Q: What does PBEsol give for ThLiNTe (R-3m) (remark: doubtful)?
A: The static permittivity is 17.0.

Q: What does MVS give for Ga₃CuAs₂Te₂ (P-4m2)?
A: The calculated band gap is 1.13 eV.

Task: estimate the PET-OMat-S (machine-learned potential) result for Y₂MgGeO₆ (R-3).
Answer: volume 11.4 Å³/atom

Q: What does HSE06 give for Sc₄AsSb₂Bi (P2/m) (-1.2% biaxial strain in the (001) plane)?
A: The calculated band gap is 0.00 eV.

Q: What does mTASK give for Re2SSeTe2 (P3m1)?
A: The density of states within about 0.2 eV of the Fermi level is 0.444 states/eV per atom and the largest spin moment on one atom is 1.041 μB.

Task: estimate the r2SCAN result for GaNa₂LuS₄ (I-4).
Answer: energy of formation -1.48 eV/atom

Task: estimate the HSE06+D3 result for PH4Br (P4/nmm) (+1.5% shear strain between [100] and [001]).
Answer: mean distance to the nearest neighbour 1.600 Å, shortest distance from Br to its first shell of neighbours 2.596 Å and longest distance from Br to its first shell of neighbours 2.654 Å

Q: What does mTASK give for ordered Mg₀.₈Cd₀.₂O (I4/m)?
A: The mean electron mass is 0.37 m_e.